DFT results

Compound  Space group  Case  Theory  Remark  Result
MgLa2Pt2Al3  Cm  (010) surface, 8.7 Å film  r²SCAN  -  density of states within about 0.2 eV of the Fermi energy 0.574 states/eV per atom
CrY3BeS7  P6_3, No. 173  neutral copper interstitial (Cu_i), 24-atom cell  r²SCAN  not the ground state  M_tot per cell 7 μB; largest local magnetic moment (spin contribution) 3.193 μB
HgCd3Se2Te2  Amm2, No. 38  substitutional antimony impurity at the tellurium site (SbTe), 1 in 8  LDA  doubtful: it includes the strain energy of another functional's geometry  substitutional energy 1.33 eV
Ag2GeS2Se  Cmc2_1, No. 36  (100) face, 11.8 Å film  r²SCAN+D3(BJ)  -  electron affinity (EA) 4.28 eV
BaFe2Si2  I4/mmm  (101) surface, 15.2 Å film  GGA-PBEsol  -  work function Φ 3.73 eV
PdNiCo6Fe6  Amm2, No. 38  -  EAM (force field)  -  volume 11.6 Å^3/atom
Sc2CrH6  Fm-3m  (111) surface, 7.5 Å film  r²SCAN  -  calculated bandgap 0.98 eV
Ta2Si (ditantalum silicide)  I4/mcm, No. 140  -  r²SCAN+SOC  -  density of states within about 0.4 eV of the Fermi energy 0.492 states/eV per atom